Calculated properties

Q: What does DFT (PBEsol) give for BaY2O4 (Fd-3m)?
A: The average electronic part of the relative permittivity is 3.986, the polarization-averaged long-wavelength refractive index is 1.996 and the double refraction (ne − no) is 0.000.

Task: estimate the DFT (r2SCAN) result for Sc₃CuO₆ (P-1) (-1.5% biaxial strain in the (010) plane) (remark: doubtful).
Answer: average electronic part of the relative permittivity 6.116 and polarization-averaged long-wavelength refractive index 2.473

Task: estimate the DFT (PBEsol) result for Na₂Li₂Cl₃Br (P4/mmm).
Answer: average electronic part of the relative permittivity 2.873, polarization-averaged long-wavelength refractive index 1.695 and double refraction (ne − no) -0.001

Q: What does r²SCAN+D3(BJ)-ATM give for ZnCdSn3O8 (Cm) (+1% uniaxial strain along [010])?
A: The average electronic part of the relative permittivity is 3.969 and the polarization-averaged long-wavelength refractive index is 1.992.